Simulation summary

CO(ads) layer on TiSi2(131) (C54 phase, Si/Ti-term., a < b < c), 1.11 nm² surface supercell by optB88-vdW//rev-vdW-DF2 (remark: not checked against measurements) -> E_ads per adsorbate at 0.9 nm⁻² (average, negative = bound) -1.81 eV, E_ads per adsorbate at 3.6 nm⁻² (average, negative = bound) -1.48 eV, E_ads per adsorbate at 5.4 nm⁻² (average, negative = bound) -1.37 eV, E_ads per adsorbate at 7.2 nm⁻² (average, negative = bound) -1.32 eV, E_ads per adsorbate at 9.0 nm⁻² (average, negative = bound) -1.23 eV, E_ads per adsorbate at 10.9 nm⁻² (average, negative = bound) -1.09 eV
freestanding (001)-oriented tetragonal Hf0.5Zr0.5O2 (P42/nmc) thin film with a thickness of 4 cation layers, alternating Hf/Zr planes, 2 F substituting for each of 2 O per 26 Å² per side, indexed to a 3.6 × 3.6 × 5.2 Å cell by PBEsol on r2SCAN+rVV10 geometries (remark: not checked against measurements) -> E_rel of the parent crystal (reference: bulk monoclinic P21/c) 106.7 meV per cation
amorphous HfO2 with 6.7 OH per nm², reaction [C4H10O3P]H* + Hf(NEtMe)4 → [C4H10O3P]Hf(NEtMe)3* + HNEtMe (Hf(NEtMe)4 = tetrakis(ethylmethylamido)hafnium) at a full inhibitor layer of butylphosphonic acid (bound by BuPO3H2 + OH* → PC4H10O3* + H2O; 3.3 per nm²), 1.19 nm² cell, gas at 10 Pa by transition-state theory on r2SCAN+rVV10 (remark: not checked against measurements; one patch of a glass that a learned potential made; with estimated vibrations) -> E_A (Arrhenius) for volatile product desorption at 250 °C 0.51 eV, log10 of the prefactor of desorption of the gaseous product in s⁻¹ at 250 °C 16.5, common logarithm of k_des in s⁻¹ for the volatile product at 250 °C 11.6
alpha-Al2O3, Ru_{Al}, spin-polarized, total moment 0 μB at charge state -1 and 1 μB at charge state -2 by HISS (remark: one charge is never the lowest (negative U); the carrier changes its orbital on the way; such barriers missed their lab check, and real ones can be far lower) -> Marcus electron-capture barrier, q = -1 0.10 eV
amorphous In-Ga-Zn oxide (In:Ga:Zn = 1:2:1), Ga atom (bonded to 5 O at 1.88 to 2.04 Å) (the lower in coupling of 2 such), defect-free, quenched sample 4 by HSE06 on r2SCAN geometries (remark: such values missed their lab check; a learned potential made the glass) -> C_Q (e²qQ/h) of ⁷¹Ga -11.3 MHz
Cl occupying the oxygen site in a-Ga2O3, O site with original O–Ga bond lengths of 1.86, 1.94, 2.05 and 2.08 Å, E_F at the CBM, referenced to ½Cl2 and ½O2 by HISS (remark: a learned potential made the glass; not checked against measurements; one site in one model; the ion has left its site, so it's more like an interstitial near a neutral vacancy; includes a lasting rearrangement of the glass) -> E^f (q = -1) 2.94 eV
otherwise hydrogen-terminated 4H-SiC(000-1) surface with steps one bilayer high, reaction C3H8(g) → CH(CH3)2* + H* (dissociative adsorption; CH(CH3)2 goes to the Si atom and H to the C atom) at an atom of a step's edge and the lower terrace's nearest (bare Si and bare C), surface cell area 2.62 nm² by r2SCAN+rVV10 (remark: this method missed its lab check on barriers) -> energy barrier measured from the adsorbed state 0.69 eV, ΔE_TS with reactants at infinite separation as reference 0.36 eV, reverse activation barrier E_a(rev) 2.92 eV, E_a,overall (largest energy increase from any state to a later one) 0.69 eV
CH3N(CH3)CH2CHNCH3 adsorbed on the Ni/Si-terminated NiSi(111) surface by detailed balance with unit sticking on optB88-vdW//rev-vdW-DF2 (remark: the same calculation in rev-vdW-DF2 missed its lab check on binding energies) -> common logarithm of the desorption rate coefficient k_des in s⁻¹ at 200 °C -8.8, common logarithm of the desorption rate coefficient k_des in s⁻¹ at 300 °C -3.7, common logarithm of the desorption rate coefficient k_des in s⁻¹ at 400 °C -0.2
bare Ir(111), surface Ir atom (bonded to 9 Ir, and to F of the adsorbate; 0.1 Å above the adsorbate-free surface's top heavy atom) beside adsorbed atomic F, coverage 0.98 per nm² by r2SCAN ΔSCF on r2SCAN+rVV10 geometries (remark: its lab check passed, but had no case like this) -> binding energy E_b of the iridium 4f7/2 level with respect to the Fermi energy after calibration to one experimental line 60.93 eV, ΔBE(Ir 4f7/2) vs. the substrate peak 0.13 eV, initial-state contribution to the Ir 4f7/2 core-level shift relative to the substrate peak 0.13 eV, relaxation contribution to the Ir 4f7/2 chemical shift with respect to the substrate peak 0.00 eV
GaAl7N8 (space group #8), Co_{i}, chemically ordered alloy by HSE06 (remark: a lower state may be missing; this method missed its lab check) -> q_min (lowest stable charge state) -1 e
monoclinic (P21/c) ZrO2 with Ga on 3.12% of cation sites and F on 1.56% of anion sites, σ = 0, single SQS configuration, Zr31GaO63F by LDA (remark: not checked against measurements) -> shortest lattice parameter of the pseudocubic cell 5.085 Å, middle pseudocubic lattice parameter 5.167 Å, largest of the three pseudocubic cell lengths 5.251 Å
alpha-quartz SiO2 (space group #154), O_{i}-O_{i} complex, charge -2, atom: O with 2 Si at 1.58 to 1.75 Å, 2.4 Å from the defect by HSE06 ΔSCF on r2SCAN geometries (remark: such values missed their lab check) -> E_B(O 1s) − E_B(O 1s, perfect crystal) -3.18 eV
amorphous indium gallium zinc oxide with an atomic ratio of In:Ga:Zn = 10:1:1, O atom (of a hydroxyl; neighbours In at 2.24 Å (which has 5 O), In at 2.29 Å (6 O), In at 2.34 Å (6 O); H at 0.974 Å; 0.97 Å from the defect) at interstitial H (charge +1; as a hydroxyl; nearest metals In at 2.6 Å, In at 2.7 Å, In at 2.8 Å, Ga at 3.0 Å and In at 3.2 Å), 1 eV smearing, energy calibration from the experimental ZnO peak position by r2SCAN with a full core hole (remark: not checked against measurements; a learned potential made the glass) -> O K-edge absorption cross section at the 1st of 2 peaks 1.91 Mb, maximum cross-section σ_max of O K-edge absorption peak 2 of 2 0.63 Mb
TiO2:Al (rutile, 2 Al_Ti + 1 V_O in 16 f.u.), lowest arrangement found, (101) film strained 50% of the way to the lattice of RuO2, space group P1, the ideal rutile cell's axes, single domain at 0 K and fixed strain by PBEsol (remark: the same calculation in r2SCAN+rVV10 missed its lab check; the rutile cell can't hold a distortion that may lower it; for one orientation of the dopants; the cell is polar, so this may be a frozen ferroelectric's response; undoped rutile TiO2 comes out much too soft) -> avg. static dielectric constant κ 229, through-thickness static relative permittivity 371, a-axis static dielectric constant 108, static dielectric constant along b 98.4, static relative permittivity along the c axis 480
Si(100)(2×1) saturated with one NH2/H pair per dimer (all NH2 on one side of the row), full inhibitor layer of butanethiol (bound by BuSH + NH2* → C4H9S* + NH3), 1.18 nm² slab cell, inhibitor loading 3.4 molecules/nm² by r2SCAN+rVV10 (remark: this method missed its lab check on layers' densities and losses; this layer may not form) -> mean energy of reaction per molecule -0.59 eV, reaction energy of putting back the most weakly held molecule -0.51 eV
gas-phase dissociative ionization e⁻ + VO(OMe)3 → VO(OMe)2⁺ + OCH3 + 2 e⁻ by ωB97M-V//ωB97X-D3(BJ) (remark: not checked against measurements) -> minimum energy thermochemically required for the reaction at 0 K 11.67 eV
amorphous Ga-Zn-O with Ga:Zn = 5:1, Ga atom (bonded to 4 O; 3.85 Å from the defect) (the higher in coupling of 2 such) at interstitial H (charge +1; as a hydroxyl; nearest metals Ga at 2.5 Å, Ga at 2.5 Å, Zn at 2.6 Å, Zn at 2.9 Å and Ga at 3.1 Å) by r2SCAN (remark: such values missed their lab check; a learned potential made the glass) -> C_Q (e²qQ/h) of ⁷¹Ga 18.0 MHz, η_Q 0.76
dissociation of adsorbed SiFI3 into SiFI2* and I* on Si-terminated t-WSi2(112) (tetragonal) by harmonic transition-state theory on rev-vdW-DF2 (remark: this method missed its lab check on barriers; the saddle is mainly another motion than the bond's breaking) -> log10 of the forward rate constant in s⁻¹ at 200 °C 9.8, log10 of the forward rate constant in s⁻¹ at 300 °C 10.3, log10 of the forward rate constant in s⁻¹ at 400 °C 10.6, log10 γ at 300 °C, γ = reaction probability per gas-surface collision -0.8
amorphous In-Zn-O with In:Zn = 2:1, In atom (neighbours O at 2.12, 2.15, 2.19, 2.21, 2.26 and 2.43 Å; nearest metal Zn at 3.11 Å; 5.46 Å from the defect) at an O vacancy holding one H (charge 0; as H on metal; the missing O was bonded to 4 In; nearest metals In at 2.0 Å, In at 2.2 Å, In at 2.2 Å, In at 2.7 Å and Zn at 3.6 Å) by HSE06 on r2SCAN geometries (remark: not checked against measurements; a learned potential made the glass; it may ionize in a larger cell; this method's Ga and In couplings were 30 to 70% too small in two measured radicals; the isotropic part lacks core polarization; this form is never the stable one in HSE06) -> A_iso(¹¹⁵In) 95.0 MHz, principal ¹¹⁵In hyperfine coupling constant of least magnitude 93.0 MHz, intermediate-magnitude principal value of the ¹¹⁵In hyperfine tensor 93.0 MHz, ¹¹⁵In A-tensor principal value (largest by absolute value) 100 MHz
aqueous oxidation of the Si-Si bond of Si(SiH3)(CH3)(OH)-SiH3 (a cluster model of silicon with carbon) by peracetic acid, with 3 extra water molecules treated explicitly, 1 mol L⁻¹ etchant, oxidation via a multistep mechanism by ωB97M-V/C-PCM//B3LYP-D4 (remark: this method missed its lab check) -> G(reactant complex) − G(separated reactants) at 25 °C 28.2 kJ mol⁻¹, free energy of the Si–O bond-forming transition state TS1 relative to the isolated reactants at 25 °C 103.7 kJ mol⁻¹, Gibbs energy of the addition intermediate at 25 °C measured from the isolated reactants 55.7 kJ mol⁻¹, Gibbs energy at 25 °C of the second activated complex (formation of Si–O, scission of Si–Si and O–O, transfer of hydrogen) taking the separated reactants as zero 96.1 kJ mol⁻¹, ΔG(separated reactants → product complex) at 25 °C -522.8 kJ mol⁻¹
Ru at the Σ3 (111)[1-10] symmetric tilt grain boundary in bcc Mo, one solute atom per 0.69 nm² by PBEsol (remark: only its sign in r2SCAN was checked against measurements) -> Rice-Wang change in work of separation per solute atom, solute at its most stable site on either fracture surface (negative if embrittling) 0.36 eV
chlorine substituting for oxygen in amorphous InGaZnO4 with a low density of 5.24 g/cm³, O site originally coordinated by two Ga (1.84, 1.84 Å) and one Zn (2.04 Å), Fermi level at the CBM, referenced to ½Cl2 and ½O2 by r2SCAN (remark: a learned potential made the glass; not checked against measurements; one site in one model; in a larger cell the conduction band may take its electrons) -> E^f (q = -1) 3.43 eV
gas-phase reaction SiH2(NEt2)2 → SiH(NEt2)2 + H by PBE0-D3(BJ) -> bond strength as the dissociation enthalpy at T = 298 K 366.6 kJ mol⁻¹, entropy of reaction, ΔS_rxn (T = 298 K, P = 1 bar) 116 J/(mol K)
amorphous indium gallium zinc oxide with an atomic ratio of In:Ga:Zn = 5:1:3, O atom (bonded to 3 In and 1 Zn at 1.94 to 2.22 Å), quenched structure 3, no defects by HSE06 on r2SCAN geometries (remark: such values missed their lab check; a learned potential made the glass) -> ¹⁷O quadrupole coupling constant (C_Q) 2.83 MHz